Calculated properties

(111) face of silicon capped with hydrogen atoms, neutral Sb atom on Si's site, 1.15 nm² surface cell; HSE06-D3(BJ)//r2SCAN+rVV10 (remark: r2SCAN+rVV10 missed its lab check); segregation energy from the eighth atomic layer to the top atomic layer (negative if favourable) 0.51 eV; segregation energy from the eighth atomic layer to the second atomic layer (negative if favourable) 0.17 eV; segregation energy from the eighth atomic layer to the third atomic layer (negative if favourable) 0.04 eV; segregation energy from the eighth atomic layer to the fourth atomic layer (negative if favourable) 0.03 eV; segregation energy from the eighth atomic layer to the top atomic layer, with that site's H gone to the gas as ½ H2 (negative if favourable) -0.85 eV